- tetragonal Zr₃FeZn₂ [P4/mmm, tetragonal]: r²SCAN bare plasma frequency ω_pl 2.65 eV, RMS Fermi velocity 2.78 ×10⁵ m/s, electrical resistivity times electron MFP 21.6 ×10⁻¹⁶ Ω m², ω_p,min 1.29 eV, maximum plasma energy ħω_p 3.11 eV, ρλ product along the best axis 15.9 ×10⁻¹⁶ Ω m²
- monoclinic ScHf₅C₆ [C2/m, monoclinic]: r²SCAN bare plasma frequency ω_pl 4.45 eV, RMS Fermi velocity 6.43 ×10⁵ m/s, electrical resistivity times electron MFP 17.3 ×10⁻¹⁶ Ω m², ω_p,min 4.39 eV, maximum plasma energy ħω_p 4.51 eV, ρλ product along the best axis 16.5 ×10⁻¹⁶ Ω m²
- orthorhombic Cu₁₂Sb₃AsS₁₆ [Amm2, orthorhombic]: r²SCAN bare plasma frequency ω_pl 0.75 eV, RMS Fermi velocity 2.06 ×10⁵ m/s, electrical resistivity times electron MFP 196 ×10⁻¹⁶ Ω m², ω_p,min 0.70 eV, maximum plasma energy ħω_p 0.80 eV, ρλ product along the best axis 181 ×10⁻¹⁶ Ω m²
- hexagonal V₄AgGaC₂ [P6̄m2, hexagonal]: r²SCAN bare plasma frequency ω_pl 3.25 eV, RMS Fermi velocity 3.16 ×10⁵ m/s, electrical resistivity times electron MFP 15.5 ×10⁻¹⁶ Ω m², ω_p,min 2.21 eV, maximum plasma energy ħω_p 3.66 eV, ρλ product along the best axis 12.1 ×10⁻¹⁶ Ω m²